Computed values

CO2-I (+1.5% [110] uniaxial strain) was studied in HSE06+D3, where its calculated direct band gap equals 8.542 eV.